r²SCAN+rVV10 predicts that a stack of 4 WS2 monolayers arranged as AbA CaC AcA CaC (sites lettered from the bottom, anions in capitals) has an interlayer gap d between layers 1 and 2 from the bottom, measured between facing atomic planes of 3.128 angstrom, an interlayer gap d between layers 2 and 3 from the bottom, measured between facing atomic planes of 3.127 angstrom and an interlayer gap d between layers 3 and 4 from the bottom, measured between facing atomic planes of 3.135 angstrom.